First-principles data

## (10-10)-cut slab of B4 (wurtzite, P63mc) ZnO with 6 cationic layers and vacuum on both sides, 2 × 1 lateral supercell, no passivation, N_O ×2 and V_O ×1 per 34 Å² cell, dopants in the second cation plane
r²SCAN+rVV10 results
remark: not checked against measurements
mean bond-vector displacement upon doping in cation plane 1 from the face nearest the dopants: 0.48 Å
mean bond-vector displacement upon doping in cation plane 2 from the face nearest the dopants: 0.81 Å
mean bond-vector displacement upon doping in cation plane 3 from the face nearest the dopants: 0.07 Å
mean bond-vector displacement upon doping in cation plane 4 from the face nearest the dopants: 0.02 Å
mean bond-vector displacement upon doping in cation plane 5 from the face nearest the dopants: 0.01 Å
mean bond-vector displacement upon doping in cation plane 6 from the face nearest the dopants: 0.00 Å

## free-standing (-111) slab of monoclinic (P21/c) ZrO2 with 6 cation layers, 2×1 cell, bare, 2 Y_Zr + 1 V_O per 89 Å² cell, dopants in the second cation layer
r²SCAN+rVV10 results
remark: not checked against measurements; includes a move of the O vacancy to the surface
mean bond-vector displacement upon doping in cation plane 1 from the face nearest the dopants: 0.47 Å
mean bond-vector displacement upon doping in cation plane 2 from the face nearest the dopants: 0.27 Å
mean bond-vector displacement upon doping in cation plane 3 from the face nearest the dopants: 0.13 Å
mean bond-vector displacement upon doping in cation plane 4 from the face nearest the dopants: 0.07 Å
mean bond-vector displacement upon doping in cation plane 5 from the face nearest the dopants: 0.04 Å
mean bond-vector displacement upon doping in cation plane 6 from the face nearest the dopants: 0.03 Å

## free-standing (001) slab of monoclinic (P21/c) HfO2 with 6 cation layers, 2×1 surface cell, unpassivated, 2 N substituting O plus 1 O vacancy per 53 Å² cell, dopants in the outermost cation layer
r²SCAN+rVV10 results
remark: not checked against measurements
mean bond-vector displacement upon doping in cation plane 1 from the face nearest the dopants: 0.64 Å
mean bond-vector displacement upon doping in cation plane 2 from the face nearest the dopants: 0.18 Å
mean bond-vector displacement upon doping in cation plane 3 from the face nearest the dopants: 0.07 Å
mean bond-vector displacement upon doping in cation plane 4 from the face nearest the dopants: 0.03 Å
mean bond-vector displacement upon doping in cation plane 5 from the face nearest the dopants: 0.02 Å
mean bond-vector displacement upon doping in cation plane 6 from the face nearest the dopants: 0.01 Å

## Pca2_1 ZrO2 (001) slab in vacuum (6 cation layers), polar axis c, 1×2 cell, with 2 × (OH⁻ added on the positive face and H⁺ added on the negative face), doped with 1 Al for Zr and 1 interstitial H per 53 Å² cell, dopants in the middle layers
r²SCAN+rVV10 results
remark: not checked against measurements
mean change on doping in the bond vectors of cation layer 1, counted from the polarization's positive face: 0.05 Å
mean change on doping in the bond vectors of cation layer 2, counted from the polarization's positive face: 0.12 Å
mean change on doping in the bond vectors of cation layer 3, counted from the polarization's positive face: 0.25 Å
mean change on doping in the bond vectors of cation layer 4, counted from the polarization's positive face: 0.05 Å
mean change on doping in the bond vectors of cation layer 5, counted from the polarization's positive face: 0.03 Å
mean change on doping in the bond vectors of cation layer 6, counted from the polarization's positive face: 0.01 Å

## free-standing ZrO2 slab (parent phase: tetragonal P42/nmc, orientation: (101), cation layers: 6), indexed to 3.6 Å × 3.6 Å × 5.2 Å, uncovered surfaces, 1 La for Zr and 1 H_i per 45 Å² of cell area, dopants in the outermost cation layer
r²SCAN+rVV10 results
remark: not checked against measurements
mean bond-vector displacement upon doping in cation plane 1 from the face nearest the dopants: 0.35 Å
mean bond-vector displacement upon doping in cation plane 2 from the face nearest the dopants: 0.12 Å
mean bond-vector displacement upon doping in cation plane 3 from the face nearest the dopants: 0.04 Å
mean bond-vector displacement upon doping in cation plane 4 from the face nearest the dopants: 0.02 Å
mean bond-vector displacement upon doping in cation plane 5 from the face nearest the dopants: 0.02 Å
mean bond-vector displacement upon doping in cation plane 6 from the face nearest the dopants: 0.05 Å

## isolated slab of 6 cation layers cleaved from bulk rutile TiO2 (P42/mnm) along the (110) plane, 2×1 cell, bare faces, 2 neodymium in place of titanium and 1 oxygen vacancy per 38 Å² cell, dopants in the middle layers
r²SCAN+rVV10 results
remark: not checked against measurements
mean change on doping in the bond vectors of cation layer 1, counted from the surface, mean of both faces: 0.02 Å
mean change on doping in the bond vectors of cation layer 2, counted from the surface, mean of both faces: 0.09 Å
mean change on doping in the bond vectors of cation layer 3, counted from the surface, mean of both faces: 0.80 Å

## free-standing (-111) slab of monoclinic (P21/c) ZrO2 with 6 cation layers, bare, 1 Ta_Zr and 1 N_O per surface cell of 44 Å², dopants in the cation layer just below the surface
r²SCAN+rVV10 results
remark: not checked against measurements
mean bond-vector displacement upon doping in cation plane 1 from the face nearest the dopants: 0.07 Å
mean bond-vector displacement upon doping in cation plane 2 from the face nearest the dopants: 0.10 Å
mean bond-vector displacement upon doping in cation plane 3 from the face nearest the dopants: 0.04 Å
mean bond-vector displacement upon doping in cation plane 4 from the face nearest the dopants: 0.02 Å
mean bond-vector displacement upon doping in cation plane 5 from the face nearest the dopants: 0.01 Å
mean bond-vector displacement upon doping in cation plane 6 from the face nearest the dopants: 0.00 Å

## free-standing (001) slab of monoclinic (P21/c) Hf0.5Zr0.5O2 with 6 cation layers, alternate Hf and Zr planes, 2×1 cell, no passivation, 2 La for Hf and 1 V_O per 53 Å² of cell area, dopants in the topmost cation layer of the face with the lower vacuum level before doping
r²SCAN+rVV10 results
remark: not checked against measurements; includes a lasting rearrangement of the host
mean bond-vector displacement upon doping in cation plane 1, counted from the undoped film's higher-vacuum-level face: 0.01 Å
mean bond-vector displacement upon doping in cation plane 2, counted from the undoped film's higher-vacuum-level face: 0.02 Å
mean bond-vector displacement upon doping in cation plane 3, counted from the undoped film's higher-vacuum-level face: 0.04 Å
mean bond-vector displacement upon doping in cation plane 4, counted from the undoped film's higher-vacuum-level face: 0.08 Å
mean bond-vector displacement upon doping in cation plane 5, counted from the undoped film's higher-vacuum-level face: 0.20 Å
mean bond-vector displacement upon doping in cation plane 6, counted from the undoped film's higher-vacuum-level face: 0.85 Å